DFT results

WReTe₄ (tungsten rhenium telluride), freestanding sheet / PBEsol / mean distance to the nearest neighbour 2.686 Å / height between the outermost atoms 4.047 Å / lattice constant a 3.358 Å / lattice constant b 6.200 Å / mean distance from the Re site to its 6 nearest neighbours 2.702 Å
MgS (magnesium sulfide) in Fm3̄m, on the lattice of MgSe / PBEsol / mean distance to the nearest neighbour 2.725 Å / mean distance from the S site to its 6 nearest neighbours 2.725 Å
ordered In₀.₄Ga₀.₆P in C2, on the lattice of In2Ga3As5 / PBE / mean distance to the nearest neighbour 2.525 Å / mean distance from the P site to its 4 nearest neighbours 2.566 Å
TiB in Pnma, +1% biaxial strain in the (001) plane, other dimensions held / LDA / mean distance to the nearest neighbour 2.064 Å / shortest distance from B to its first shell of neighbours 1.800 Å / longest distance from B to its first shell of neighbours 1.800 Å
ordered Sn₀.₂Si₀.₈ in R3̄m, +2.4% biaxial strain in the (10-10) plane, other dimensions held / PBE / mean distance to the nearest neighbour 2.445 Å / shortest distance from Sn to its first shell of neighbours 2.560 Å / longest distance from Sn to its first shell of neighbours 2.685 Å
Ti₂Ta₂NbVC₆ in Amm2, -4.5% uniaxial strain along [001], other dimensions held / r2SCAN / mean distance to the nearest neighbour 2.057 Å / shortest distance from Ta to its first shell of neighbours 2.084 Å / longest distance from Ta to its first shell of neighbours 2.199 Å
HfSnSe₄ (hafnium tin selenide) in P3̄m1, on the lattice of HfSnS4 / PBE+D3(BJ) / mean distance to the nearest neighbour 2.650 Å / mean distance from the Se site to its 3 nearest neighbours 2.650 Å
WCrO₆ (tungsten chromium oxide) in Fm3̄m, on the lattice of WMoO6 / PBE / mean distance to the nearest neighbour 1.883 Å / mean distance from the Cr site to its 6 nearest neighbours 1.873 Å
ordered CdSe₀.₇₅Te₀.₂₅ in Pmm2, on the lattice of Hg4Se3Te / PBEsol / mean distance to the nearest neighbour 2.680 Å / mean distance from the Cd site to its 4 nearest neighbours 2.703 Å
ScIn2GaN4 in Cm, on the lattice of AlIn2GaN4 / PBE / mean distance to the nearest neighbour 2.005 Å / mean distance from the Sc site to its 4 nearest neighbours 2.050 Å
kesterite-type Cu₂ZnSnSe₄, +1.12% shear strain between [110] and [001] / PBE / mean distance to the nearest neighbour 2.466 Å / shortest distance from Se to its first shell of neighbours 2.434 Å / longest distance from Se to its first shell of neighbours 2.629 Å
2H-SnS2 in P-3m1, +4.5% shear strain between [11-20] and [1-100] / PBE+D3(BJ) / mean distance to the nearest neighbour 2.553 Å / shortest distance from S to its first shell of neighbours 2.553 Å / longest distance from S to its first shell of neighbours 2.613 Å
CoTe (cobalt telluride) in P6₃/mmc, on the lattice of CrTe / r2SCAN / mean distance to the nearest neighbour 2.877 Å / mean distance from the Co site to its 8 nearest neighbours 2.962 Å
Cu₄Zn intermetallic in P6̄m2, +3.6% shear strain between [0001] and [11-20] / PBE / mean distance to the nearest neighbour 2.545 Å / shortest distance from Zn to its first shell of neighbours 2.587 Å / longest distance from Zn to its first shell of neighbours 2.672 Å
ordered Ge₀.₇₅Si₀.₂₅ in P6̄m2, +2% uniaxial strain along [0001], other dimensions held / r2SCAN / mean distance to the nearest neighbour 2.427 Å / shortest distance from Si to its first shell of neighbours 2.398 Å / longest distance from Si to its first shell of neighbours 2.425 Å
WNb₃S₇Se in P3m1, +1% biaxial strain in the (0001) plane, other dimensions held / PBE+D3(BJ) / mean distance to the nearest neighbour 2.468 Å / shortest distance from S to its first shell of neighbours 2.440 Å / longest distance from S to its first shell of neighbours 2.470 Å
Rb₂SnBr₆ (rubidium tin bromide) in Fm3̄m, on the lattice of Rb2SnI6 / PBE / mean distance to the nearest neighbour 3.012 Å / mean distance from the Br site to its first shell of neighbours 2.670 Å
ordered Cd₀.₅Zn₀.₅Se in Pmn2₁, on the lattice of CdZnS2 / PBE / mean distance to the nearest neighbour 2.416 Å / mean distance from the Se site to its 4 nearest neighbours 2.470 Å
GeBi₂STe₃, freestanding sheet / LDA / mean distance to the nearest neighbour 2.885 Å / height between the outermost atoms 10.52 Å / lattice constant a 4.145 Å / mean distance from the Bi site to its first shell of neighbours 2.973 Å
BiCuSeO in P4/nmm, -3% biaxial strain in the (110) plane, other dimensions held / PBEsol / mean distance to the nearest neighbour 2.374 Å / shortest distance from Se to its first shell of neighbours 2.450 Å / longest distance from Se to its first shell of neighbours 2.450 Å
LuLaTe₆ (lutetium lanthanum telluride), freestanding sheet, -1.5% biaxial strain in its plane / PBE / mean distance to the nearest neighbour 3.113 Å / height between the outermost atoms 9.432 Å / shortest distance from Te to its first shell of neighbours 3.037 Å / longest distance from Te to its first shell of neighbours 3.413 Å
Ga5Sc3N8 in P3m1, on the lattice of Ga5Al3N8 / r2SCAN / mean distance to the nearest neighbour 1.899 Å / mean distance from the Sc site to its 4 nearest neighbours 1.978 Å
ordered K₀.₅Li₀.₅BiO₃ in R32, on the lattice of KLiNb2O6 / PBEsol / mean distance to the nearest neighbour 2.021 Å / mean distance from the Bi site to its 6 nearest neighbours 2.050 Å
BaCa2PbO in P4/mmm, +1% biaxial strain in the (100) plane, other dimensions held / PBE / mean distance to the nearest neighbour 2.774 Å / shortest distance from Ca to its first shell of neighbours 2.514 Å / longest distance from Ca to its first shell of neighbours 2.539 Å